Computed values

## junction with 4 monolayers of bcc Nb(110) between two fcc Rh(111) electrodes, stacking sequence from the bottom, 11:9:11 surface-cell match, coherency strain at most 0.4%, relative azimuthal rotation of close-packed rows between neighbours 5° then 5°, untwinned leads of identical orientation
DFT (r2SCAN) results
remark: an idealized interface
interfacial separation between Nb and the overlying Rh: 2.23 Å
separation of the closest Nb–Rh atom pair across the boundary between the Nb and the upper Rh: 2.63 Å